{"compound": "As2 Ge2 Te5", "space_group": "#164", "system": "biaxially strained by +1.2% in the (0001) plane", "method": "LDA", "remark": "doubtful: the gap is so narrow that the bands may be crossed or inverted", "calculated minimum direct energy gap [eV]": 0.123}